Within BKS (force field), SiO2 (I41/amd) is found to have an energy relative to the Pccn structure of -119.2 meV/atom.